First-principles data

TiTa2NbC4 in P4/mmm was studied in DFT-PBEsol, where its shear modulus (Hill average) equals 223.2 GPa, its Young's modulus (Hill average) equals 543.6 GPa, its elastic constant C11 equals 602.7 GPa, its elastic constant C12 equals 225.0 GPa, its elastic constant C13 equals 129.9 GPa and its elastic constant C33 equals 711.5 GPa. Within Stillinger-Weber (force field), Zn7HgSe2Te4S2 in #1 is found to have a shear modulus (Hill average) of 29.86 GPa, a Young's modulus (Hill average) of 79.17 GPa, a highest zone-centre vibration of the computed cell of 409.3 cm⁻¹, an energy of mixing from Zn4SeTe2S and Hg4SeTe2S in the Cm structure of -1.120 meV/atom, a Poisson's ratio (Hill average) of 0.326 and a longitudinal speed of sound in a polycrystal of 4.514 km/s. Within PET-MAD-S 1.6 (machine-learned potential), Ta2Mo4B3C in #38 is found to have a shear modulus (Hill average) of 142.8 GPa, a Young's modulus (Hill average) of 361.0 GPa, a highest zone-centre vibration of the computed cell of 593.4 cm⁻¹, a Poisson's ratio (Hill average) of 0.264, a longitudinal speed of sound in a polycrystal of 6.292 km/s and a transverse speed of sound in a polycrystal of 3.562 km/s. CaGaBSnO6 in #146 was studied in SevenNet-0 (machine-learned potential), where its shear modulus (Hill average) equals 41.46 GPa, its Young's modulus (Hill average) equals 108.8 GPa, its highest zone-centre vibration of the computed cell equals 1070 cm⁻¹, its Poisson's ratio (Hill average) equals 0.312, its longitudinal speed of sound in a polycrystal equals 5.838 km/s and its transverse speed of sound in a polycrystal equals 3.054 km/s.